DFT results

[DFT (PBEsol)] Ag3PSe4 (P-43m): bulk modulus B_0 = 57 GPa
[Stillinger-Weber (force field)] Hg5S2Se2Te (R3m): bulk modulus B_0 = 54 GPa